Calculated properties

Calculations on SrRhPtSi2 (I-4m2) with r2SCAN yield a N(E_F) of 0.59 per eV per atom.
Calculations on B2 MgTm (Pm-3m, #221) with r2SCAN yield a N(E_F) of 1.10 per eV per atom.